Ag3K3Sb2 (R-3m, no. 166) | PET-OMat-S (machine-learned potential) | formation energy -0.35 eV per atom
Mo2Si2TiZr (P4mm, no. 99) | DFT-r2SCAN | formation energy -0.58 eV per atom
Au2Ba2In (Immm, no. 71) | DFT-r2SCAN | formation energy -0.72 eV per atom
Al4Si (I4/m, no. 87) | DFT-r2SCAN | formation energy 0.11 eV per atom
AgHfZn4 (P6/mmm, no. 191) | PET-OMAD-S (machine-learned potential) | formation energy -0.17 eV per atom
HfNi6Sb (P4/mmm, no. 123) | DFT-HSE06 | formation energy -0.31 eV per atom
Br4S4TiZr (C2, no. 5) | PET-OMat-S+D3(BJ) (machine-learned potential) | formation energy -1.30 eV per atom
AgBr5ClNa2Tl (P1, no. 1) | DFT-r2SCAN | formation energy -1.18 eV per atom
ordered Hf0.75Zr0.25 (P-6m2, no. 187) | PET-OMat-S (machine-learned potential) | formation energy 0.00 eV per atom
HgMg3Pb2S6 (P3m1, no. 156) | DFT-HSE06 | formation energy -0.92 eV per atom
CdGe4HgPd2Y2 (C222, no. 21) | DFT-HSE06 | formation energy -0.61 eV per atom
BaHf3O8Sr (Cm, no. 8) | DFT-HSE06 | formation energy -3.43 eV per atom
SrAu5 (P6/mmm) | DFT-HSE06 | formation energy -0.44 eV per atom
AlAs2Ga3P2 (Amm2, no. 38) | DFT-r2SCAN | formation energy -0.53 eV per atom
Ba2Cl5 (Ibam, no. 72) | DFT-r2SCAN | formation energy -2.47 eV per atom
CaYPd4Mg2 (P-6m2) | DFT-PBEsol | formation energy -0.70 eV per atom
Mg2LaZnHg (Cmcm) | vdW-DF3-opt2 | formation energy -0.32 eV per atom
Ge2S2SeTe (P3m1, no. 156) | rVV10 | formation energy -0.14 eV per atom
LaPt4Zn (P-6m2, no. 187) | PET-MAD-S 1.6 (machine-learned potential) | formation energy -0.87 eV per atom
LiS2Sc (P-3m1, no. 164) | PET-OMat-S+D3(BJ) (machine-learned potential) | formation energy -1.92 eV per atom
AgORb5STe (P4mm, no. 99) | r2SCAN+D3(BJ)-ATM (remark: doubtful: it includes the strain energy of another functional's geometry) | formation energy -1.08 eV per atom
AgGe2P4Si (Fmm2, no. 42) | DFT-HSE06 (remark: doubtful: it includes the strain energy of another functional's geometry) | formation energy -0.01 eV per atom
AgBi2O6Ru (R3, no. 146) | WC (remark: doubtful: it includes the strain energy of another functional's geometry) | formation energy -0.94 eV per atom
Cd5Hg2S6Se (Imm2) | DFT-r2SCAN | formation energy -0.65 eV per atom
CaCu2GeSi (I4mm, no. 107) | DFT-r2SCAN | formation energy -0.42 eV per atom
MgLi2SnSSe3 (Cm) | DFT-HSE06 | formation energy -1.09 eV per atom
Zr5Nb3 (P4/mmm) | DFT-PBEsol | formation energy 0.09 eV per atom
ZrTaNb (I4mm) | AM05 | formation energy 0.06 eV per atom
ZrCu2Ga (Fm-3m) | DFT-HSE06 | formation energy -0.35 eV per atom
Al3Zn2 (R-3m, no. 166) | r2SCAN+SOC | formation energy 0.03 eV per atom
Al2GaInSb4 (Cm, no. 8) | LAK (remark: doubtful: it includes the strain energy of another functional's geometry) | formation energy -0.25 eV per atom
Ge2N4Si (R3m, no. 160) | DFT-PBEsol (remark: doubtful: two programs disagree under PBEsol) | formation energy -0.41 eV per atom